DFT results

[RS-DDH] La2ZnO4 in P-1, As_O center (site 4 of 4), 1 in 16: calculated maximum gap around the Fermi energy = 2.352 eV, calculated E_LUMO − E_HOMO = 2.352 eV, M_tot per cell = 1 Bohr magnetons, largest local spin magnetic moment μ_spin = 0.390 Bohr magnetons